Calculated properties

Task: estimate the r²SCAN+rVV10 result for Tl₄K₃I₈ (C2/m, No. 12).
Answer: nearest neighbours (Tl–I) 3.23 Å and nearest neighbours (K–I) 3.46 Å

Task: estimate the r²SCAN+rVV10 result for AgLiK₂Se₂ (Ibam, No. 72).
Answer: nearest neighbours (Li–Se) 2.65 Å, nearest neighbours (Ag–Se) 2.77 Å and nearest neighbours (K–Se) 3.30 Å